Computed values

Task: estimate the r2SCAN with semicore states result for an O atom (bonded to 2 In and 1 Zn at 1.99 to 2.11 Å) in reduced-density amorphous InGaZnO$_{4}$ (ρ = 5.24 g cm⁻³) (non-defective cell, melt-quench realization 3) (remark: such values missed their lab check; a learned potential made the glass).
Answer: ¹⁷O NMR quadrupolar coupling parameter C_Q 3.39 MHz

Task: estimate the HSE06 on r2SCAN geometries result for an O atom (bonded to 1 In and 3 Zn; 3.18 Å from the defect) at an O vacancy holding one H (charge -1; as H on metal; the missing O was bonded to 3 In; nearest metals In at 1.9 Å, In at 2.2 Å, In at 2.4 Å, In at 2.5 Å and Ga at 3.6 Å) in amorphous 5:1:6 indium-gallium-zinc oxide (remark: such values missed their lab check; a learned potential made the glass; it may ionize in a larger cell; metals trap two of the electrons, and in HSE06 such forms are almost never as stable as charge +1; includes a lasting rearrangement of the glass).
Answer: ¹⁷O NMR quadrupolar coupling parameter C_Q -1.19 MHz

Task: estimate the HSE06 on r2SCAN geometries result for an O atom (bonded to 2 In, 1 Ga and 1 Zn at 2.00 to 2.28 Å) in amorphous 1:1:2 indium-gallium-zinc oxide (non-defective cell, melt-quench realization 6) (remark: such values missed their lab check; a learned potential made the glass).
Answer: ¹⁷O NMR quadrupolar coupling parameter C_Q 2.33 MHz

Task: estimate the r2SCAN result for an O atom (bonded to 3 Ga; 3.86 Å from the defect) at interstitial H (charge -1; as a hydroxyl; nearest metals Ga at 2.5 Å, Ga at 2.5 Å, Zn at 2.6 Å, Zn at 2.7 Å and Ga at 3.1 Å) in amorphous Ga-Zn mixed oxide with a molar Ga-to-Zn ratio of 2:1 (remark: such values missed their lab check; a learned potential made the glass; metals trap two of the electrons, and in HSE06 such forms are almost never as stable as charge +1; includes a lasting rearrangement of the glass).
Answer: ¹⁷O NMR quadrupolar coupling parameter C_Q 5.41 MHz and asymmetry parameter of the nuclear quadrupole interaction 0.38

Task: estimate the r2SCAN result for an O atom (bonded to 4 In at 2.18 to 2.30 Å) in amorphous In-Zn oxide (In:Zn = 2:1) (defect-free, quenched sample 1) (remark: such values missed their lab check; a learned potential made the glass).
Answer: ¹⁷O NMR quadrupolar coupling parameter C_Q -1.83 MHz and asymmetry parameter of the nuclear quadrupole interaction 0.06

Q: What does r2SCAN give for an O atom (bonded to 1 In, 1 Ga and 2 Zn; 3.81 Å from the defect) at interstitial H (charge -1; as a hydroxyl; nearest metals Zn at 2.3 Å, Zn at 2.5 Å, Zn at 2.7 Å, In at 2.7 Å and In at 2.8 Å) in amorphous 4:2:3 indium-gallium-zinc oxide (remark: such values missed their lab check; a learned potential made the glass; it may ionize in a larger cell; metals trap two of the electrons, and in HSE06 such forms are almost never as stable as charge +1)?
A: The ¹⁷O NMR quadrupolar coupling parameter C_Q is -1.82 MHz and the asymmetry parameter of the nuclear quadrupole interaction is 0.68.

Q: What does LAK on r2SCAN geometries give for an O atom (bonded to 2 In and 1 Ga; 3.32 Å from the defect) at interstitial H (charge -1; as a hydroxyl; nearest metals Zn at 2.5 Å, In at 2.6 Å, In at 2.6 Å, Zn at 2.9 Å and Ga at 3.0 Å) in amorphous In-Ga-Zn oxide (In:Ga:Zn = 2:2:1) (remark: such values missed their lab check; a learned potential made the glass; metals trap two of the electrons, and in HSE06 such forms are almost never as stable as charge +1; includes a lasting rearrangement of the glass)?
A: The ¹⁷O NMR quadrupolar coupling parameter C_Q is 5.51 MHz.

Q: What does r2SCAN give for an O atom (bonded to 2 Ga and 1 Zn at 1.88 to 1.92 Å) in amorphous 4:1:1 indium-gallium-zinc oxide (non-defective cell, melt-quench realization 3) (remark: such values missed their lab check; a learned potential made the glass)?
A: The ¹⁷O NMR quadrupolar coupling parameter C_Q is 3.48 MHz and the asymmetry parameter of the nuclear quadrupole interaction is 0.50.

Q: What does LAK on r2SCAN geometries give for an O atom (bonded to 3 In and 1 Ga; 2.41 Å from the defect) at interstitial H (charge -1; as H on metal; nearest metals In at 1.8 Å, In at 2.2 Å, Ga at 2.3 Å, In at 2.6 Å and Ga at 3.5 Å) in amorphous In-Ga mixed oxide with a molar In-to-Ga ratio of 2:1 (remark: such values missed their lab check; a learned potential made the glass; usually not the lowest form at this charge)?
A: The ¹⁷O NMR quadrupolar coupling parameter C_Q is 1.40 MHz.